DFT results

Crystal	Symmetry	System	Method	Remark	Formation energy [eV per atom]
tetragonal CoGaHf$_4$	P4/mcc	-	HSE	-	-0.24
tetragonal C$_3$VW$_4$	I4/mcm	-	GGA-PBEsol	-	0.36
monoclinic Cr$_3$Pd$_7$	C2/m	spins ferromagnetic	OFR2	doubtful: it includes the strain energy of another functional's geometry	-0.03
rhombohedral CaFeO$_6$Sb$_2$	R3	-	DFT-LDA	-	-1.84
In4AlP3Sb2	I-4m2	-	GGA-PBEsol	-	-0.13
trigonal OSc$_6$Sn$_2$	P$\bar{3}$m1	-	r²SCAN	-	-1.16
Cs3Rb2CuBiSb	R3m	-	GGA-PBEsol	-	-0.34
tetragonal Al$_2$Ni$_5$U	I4/mmm	-	MACE-MPA-0 (machine-learned potential)	-	-0.37